Task: estimate the CCSD(T)//ωB97X-D3(BJ) result for the oxidative addition RhCl(CO)(g) + PH3(g) → RhH(PH2)Cl(CO)(g) (remark: the same calculation in ωB97M-V missed its lab check on transition metals' reaction enthalpies).
Answer: ΔH of reaction at 298 K -160.8 kJ/mol